Computed values

With r2SCAN, we obtain for U3Ni3Sb4 (I-43d) a calculated band gap of 0.17 eV. Measurements on it find a band gap of 0.27 eV (Y3Au3Sb4 type, polycrystal, thermal gap from exp(Eg/2kT) fit above about 230 K, resistivity and Hall effect).

Calculations on Pb2HfTiO6 (I4mm) with HSE06 yield a calculated least direct gap of 3.89 eV, a calculated band gap with spin-orbit coupling of 3.12 eV, a density of 9.15 g/cm³ and an energy above competing phases of 40 meV/atom.

Calculations on Sc7Ru2Te2 (Imm2) with r2SCAN (remark: the magnetic order is undecided) yield a largest atomic moment of 0.38 μB, a magnetisation of 0.07 T and a size of the spin polarisation at Fermi level of 16 %.

With r2SCAN, we obtain for Pb5Hf3Ti2O15 (Cm) a net moment of 0.00 μB/atom.